Computed values

Compound	Symmetry	Method	Calculated E$_{gap}$ [eV]
Cl$_4$CuGa	P-42c	r2SCAN meta-GGA	2.3